DFT results

* Si4O5N2 on Si(001), Si dangling bond (backed by three Si, a model of the Pb1 centre) near the interface, 1.0 Å into the Si from interface 2, total charge +1, reaction: Si-H → bare Si + H in a nearby bond: r²SCAN (remark: one path at one site in one model; the same calculation in HSE06 missed its lab check) energy of the transition state relative to the neutral passivated site alone and a hole at the valence edge of Si 2.17 eV
* Si dangling bond (backed by two Si and one O) near the interface of SiO2 on Si(001) (model 3), 0.7 Å into the Si from interface 2, total charge +1, reaction: Si-H → bare Si + H in a nearby bond: HISS (remark: one path at one site in one model; the same calculation in HSE06 missed its lab check) energy of the transition state relative to the neutral passivated site alone and a hole at the valence edge of Si 2.36 eV, energy of the final state relative to the neutral passivated site alone and a hole at the valence edge of Si 1.50 eV
* a Si dangling bond (backed by two Si and one O) near the interface of HfO2/SiO2 on Si(001), 0.5 Å into the Si from interface 4, the lower (001) face of Si against SiO2, total charge +1, reaction: Si-F → bare Si + F in a nearby bond: HSE06 (remark: one path at one site in one model; not checked against measurements) energy of the transition state relative to the neutral passivated site alone and a hole at the valence edge of Si 2.77 eV, energy of the final state relative to the neutral passivated site alone and a hole at the valence edge of Si 1.61 eV